DFT (r2SCAN) run on (100)-oriented Nb4Pt surface (C2/m, no. 12), 19.9 Å thin film finished: near-Fermi-level density of states (DOS, window half-width ≈ 0.2 eV) = 0.938 states/eV per atom
r2SCAN+rVV10 run on (100)-oriented AgIn2Ni surface (Imm2, no. 44), 8.8 Å thin film finished: near-Fermi-level density of states (DOS, window half-width ≈ 0.2 eV) = 0.420 states/eV per atom
mBEEF run on (110)-oriented AgMgPtZr surface (F-43m, no. 216), 7.0 Å thin film finished: near-Fermi-level density of states (DOS, window half-width ≈ 0.2 eV) = 0.683 states/eV per atom
DFT (r2SCAN) run on (110)-oriented AuSc surface (Pm-3m, no. 221), 4.7 Å thin film finished: near-Fermi-level density of states (DOS, window half-width ≈ 0.2 eV) = 0.905 states/eV per atom